{"formula": "MgSc3GeN5", "sg": "No. 6", "xc": "r²SCAN", "theoretical bandgap [eV]": 0.00}
{"formula": "CaBiFeO4", "sg": "Pbca", "xc": "r2SCAN+U", "volume per atom [Å^3/atom]": 15.9}
{"formula": "BaCa2O3", "sg": "No. 143", "xc": "r²SCAN", "volume per atom [Å^3/atom]": 16.7}
{"formula": "Cr7Ge", "sg": "No. 12", "xc": "r²SCAN", "energy above the lowest-energy combination of other phases [meV/atom]": 20, "total density of states (TDOS) at EF [per eV per atom]": 0.44}